Simulation summary

L12 Ni3Fe (Pm-3m), Ta substituting for Ni, 1 in 24; HSE06 (remark: doubtful); total magnetic moment per cell: 42.27 μB
rock-salt MgSe (Fm-3m), V substituting for Mg, 1 in 16; r2SCAN; total magnetic moment per cell: 2.999 μB; maximum spin magnetic moment on a single atom: 2.630 μB
Rb2TiBr6 (#225), neutral point defect Br_i, cell size N_atoms = 36; PBEsol (remark: doubtful); total magnetic moment per cell: 0.000 μB; maximum spin magnetic moment on a single atom: 0.120 μB
rhombohedral KNbO3 (R3m), Ga substituting for Nb, 1 in 9; r2SCAN; total magnetic moment per cell: 2 μB; maximum spin magnetic moment on a single atom: 0.111 μB